First-principles data

formula & symmetry & case & lab value & method & result \\
\hline
KPrS2 & R-3m & -0.8% biaxial strain in the (0001) plane & - & vdW-DF2 & near-E$_{F}$ spin polarization 100 %; largest local spin magnetic moment μ$_{spin}$ 1.925 μ_B \\
TaHf$_{2}$S$_{5}$Te & #156 & (0001) plane strained biaxially by +0.8% & - & rVV10 & volume 23.3 A^3/atom \\
Y$_{2}$SiSe & #166 & - & - & r²SCAN & density of states N(E) averaged over approximately E$_{F}$ ± 0.2 eV 0.170 states/eV per atom; average Fermi velocity 5.089 10⁵ m/s \\
GeS2 & P41212 & - & GeS2 (phase not stated): band gap 3.4 eV & PBEsol0 & calculated band gap 3.62 eV \\
GeH$_{3}$Cl & #36 & under 2 GPa pressure & - & MGGAC & electron effective mass 0.57 m_e \\
PdHf$_{2}$As$_{4}$ & #115 & - & - & PET-MAD-S 1.6 (machine-learned potential) & lowest optical phonon frequency at Γ (imaginary shown as negative) 52.20 cm⁻¹ \\
CuSr & #221 & - & - & HSE06 & density of states N(E) averaged over approximately E$_{F}$ ± 0.2 eV 0.763 states/eV per atom; average Fermi velocity 6.326 10⁵ m/s; G$_{H}$ 14.93 GPa; isotropic Young's modulus in the Voigt–Reuss–Hill (VRH) scheme 37.45 GPa; E − E(P63/mmc) 150.2 meV per atom; Hill-averaged Poisson ratio 0.255 \\
AlPtYGe & #63 & (001) plane strained biaxially by -4.5% & - & r²SCAN & longest Ge bond length in the first coordination shell 2.479 Å \\
Ag$_{3}$Rb$_{2}$CsAs$_{2}$ & #166 & -4.5% biaxial strain parallel to (0001), zero out-of-plane strain & - & HSE06 & mean nearest-neighbour distance 2.929 Å; minimum first-shell coordination distance d$_{min}$ of As 2.540 Å; longest As bond length in the first coordination shell 2.540 Å \\
CrTa$_{2}$Ba$_{3}$O$_{9}$ & #164 & - & - & PBEsol & lowest optical phonon frequency at Γ (imaginary shown as negative) 104.3 cm⁻¹ \\
La6Cu2ZnAg3 & I4mm & on the lattice of Y6Cu2ZnAg3 & - & PBEsol & density of states N(E) averaged over approximately E$_{F}$ ± 0.4 eV 0.974 states/eV per atom \\
Y6IrO12 & R-3 & +4.5% uniaxial strain along [0001] & - & r²SCAN & length of lattice vector a 9.650 Å; unit-cell edge length c 9.751 Å; D$_{calc}$ 5.813 g/cm^3; mean nearest-neighbour distance 2.103 Å; minimum first-shell coordination distance d$_{min}$ of O 1.963 Å; longest O bond length in the first coordination shell 2.328 Å \\
SrPtZn4 & P-6m2 & - & - & r²SCAN & volume 18.4 A^3/atom \\
NaYIn2I6 & R3 & - & - & PBEsol & θ$_{D}$ from the mean sound velocity 87.04 K \\
ordered BBr$_{1.5}$I$_{1.5}$ & #174 & under 1 GPa pressure & - & GW (G₀W₀@PBEsol) & calculated smallest direct gap 4.549 eV \\
Cu2InAlS2Se2 & P1 & - & - & PBEsol+D3(BJ) & hole conductivity effective mass (directional harmonic mean) 0.378 m_e \\
CuLiMgSiSTe$_{3}$ & #1 & - & - & LDA & calculated smallest direct gap 1.199 eV \\
W2Mn4GeSi & P4/mmm & - & - & PBEsol+SOC & density of states N(E) averaged over approximately E$_{F}$ ± 0.2 eV 0.461 states/eV per atom \\
C$_{2}$H$_{12}$Ga$_{2}$N$_{2}$ & #14 & +2.25% shear deformation between [001] and [010] & - & rVV10 & strain energy 0.158 meV per atom; shear stress component 0.223 GPa \\
RuCo & #164 & at the lattice parameters of CoFe & - & HSE06 & calculated band gap 0.00 eV \\
RhNiCs$_{2}$S$_{4}$ & #13 & under uniaxial strain of -3% in the [010] direction & - & r²SCAN & volume 21.9 A^3/atom \\
PF3 & Ama2 & -1.5% biaxial strain in the (100) plane & - & HSE06+D3 & electron effective mass 1.74 m_e \\
NbSrB$_{4}$ & #191 & - & - & PET-OMat-S (machine-learned potential) & bulk modulus 185 GPa \\
Li7VO6 & R3 & - & - & PET-OMat-S+D3(BJ) (machine-learned potential) & bulk modulus 106 GPa \\